Calculated properties

According to r2SCAN meta-GGA, monoclinic zinc antimonate (space group C2/m, No. 12) (P = 5 GPa) has a mean electron effective mass of 0.26 m_e.